| formula | symmetry | case | method | remark | result |
|---|---|---|---|---|---|
| α-Al2O3 | R-3c | C on O's site next to C on O's site, charge -2, atom: C with 4 Al at 1.86 to 2.20 Å and 1 C at 1.90 Å, part of the defect | PBEsol ΔSCF on r²SCAN geometries | such values missed their lab check; less sure, as charge may have moved towards the hole | C 1s core-level binding energy shift relative to substitutional C on the Al site in charge state +1 -11.34 eV |
| amorphous SiO2 with 4.1 OH per nm² | - | C atom (in a molecule with no bond to the surface; bonded to 2 O and C) of intact adsorbed tBuCOOH, coverage 0.69 per nm² | HSE06 ΔSCF on r²SCAN+rVV10 geometries | not checked against measurements; one small patch, and a learned potential made the glass; the surface is metastable, as it has a lower form; less sure, as electrons probably drifted into a level that the hole pulls down | core-level C 1s binding-energy shift (relative to C bonded to 2 O and C in gaseous tBuCOOH) 0.16 eV |
| bare monoclinic HfO2(-111) | - | C atom (bonded to H and 2 C) of intact adsorbed hexafluoroacetylacetone (enol), coverage 0.76 per nm² | r²SCAN ΔSCF on r²SCAN+rVV10 geometries | not checked against measurements; at best metastable, as a reacted form is lower | C 1s core-electron binding energy shift (ΔCEBE) relative to C bonded to H and 2 C in the free Hhfac molecule -2.08 eV; initial-state part of the C 1s shift (relative to C bonded to H and 2 C in gaseous Hhfac) -0.67 eV; final-state (screening) part of the C 1s shift (relative to C bonded to H and 2 C in gaseous Hhfac) -1.41 eV |
| bare Mo(110) | - | C atom (bonded to 2 O and C, and to Mo of the surface) of intact adsorbed tBuCOOH, coverage 0.89 per nm² | r²SCAN ΔSCF on r²SCAN+rVV10 geometries | not checked against measurements | core-level C 1s binding-energy shift (relative to C bonded to 2 O and C in gaseous tBuCOOH, after adding the adsorbate-free surface's work function) -3.52 eV; initial-state part of the C 1s shift (relative to C bonded to 2 O and C in gaseous tBuCOOH, after adding the adsorbate-free surface's work function) 0.20 eV; final-state (screening) part of the C 1s shift (relative to C bonded to 2 O and C in gaseous tBuCOOH, after adding the adsorbate-free surface's work function) -3.72 eV |
| H_fcc/Ru(0001) at θ_H = 1 | - | C atom (in C2H3; bonded to 2 H and C, and to Ru of the surface) of reacted C2H2 (turned into C2H3 (with H from the slab, on Ru)), adsorbed at an areal density of 0.99/nm² | r²SCAN ΔSCF on r²SCAN+rVV10 geometries | not checked against measurements; other products may be lower | C 1s core-electron binding energy shift (ΔCEBE) relative to C bonded to H and C in the free C2H2 molecule, corrected by adding the adsorbate-free surface's work function -2.73 eV; initial-state part of the C 1s shift (relative to C bonded to H and C in gaseous C2H2, after adding the adsorbate-free surface's work function) 1.39 eV; final-state (screening) part of the C 1s shift (relative to C bonded to H and C in gaseous C2H2, after adding the adsorbate-free surface's work function) -4.12 eV |
| unpassivated silicon (100) in the p(2×2) tilted-dimer structure | - | C atom (bonded to 3 H and C) of intact adsorbed BuSH, adsorbed at an areal density of 0.85/nm² | r²SCAN ΔSCF on r²SCAN+rVV10 geometries | not checked against measurements | core-level C 1s binding-energy shift (relative to C bonded to 3 H and C in gaseous BuSH) -0.87 eV; initial-state part of the C 1s shift (relative to C bonded to 3 H and C in gaseous BuSH) 0.85 eV; final-state (screening) part of the C 1s shift (relative to C bonded to 3 H and C in gaseous BuSH) -1.72 eV |